Calculated properties

PBEsol + defect scattering theory gives Ir on Cu's site in CuAl2 (I4/mcm) (remark: not checked against measurements) an isotropic average of the dilute-limit defect resistivity per at.% of 4.78 μΩ cm per at.%.
LAK + defect scattering theory gives off-center Cl on Si's site in HfSi (Pnma) (remark: not checked against measurements; only the initial slope, as a whole at.% may add far less; spin-orbit coupling would change it) an isotropic average of the dilute-limit defect resistivity per at.% of 38.1 μΩ cm per at.%.